Simulation summary

- a-InGaZnO4, O atom (bonded to 1 In, 1 Ga and 1 Zn; 3.46 Å from the defect) at an O vacancy (charge 0; the missing O was bonded to 2 In, 1 Ga and 1 Zn; nearest metals In at 1.9 Å, Zn at 2.0 Å, Ga at 2.0 Å, In at 2.1 Å and Zn at 3.3 Å): LAK on r2SCAN geometries (remark: such values missed their lab check; a learned potential made the glass) quadrupole coupling C_Q of ¹⁷O 4.35 MHz